Simulation summary

When the reaction SiH2CH3* + H* → SiH2* + CH4(g) (elimination from an adsorbed fragment; the group's CH3 leaves with the other site's H) at neighbouring atoms of two dimers in one row (Si-SiH2CH3 and Si-H) on otherwise H-passivated Si(001)-2×1 surface (2.36 nm² surface cell) is calculated with ωB97M-V//r2SCAN+rVV10 with a CCSD(T) cluster correction (remark: not checked against measurements; the path's product lies well above the lowest), the backward barrier from the adsorbed products is 0.49 eV.

We ran HSE06 on an N dangling bond (backed by three Ga) near the interface of HfO2 on GaN(0001) (1.1 Å into the GaN from interface 2, the N face, (000-1), of GaN against HfO2, total charge 0, reaction: N• + H2 → N-H + H) (remark: one path at one site in one model; the released atom ends up bonded, not free; may include a change elsewhere in the stack; not checked against measurements) and found that its energy of the transition state relative to the final state is 1.38 eV.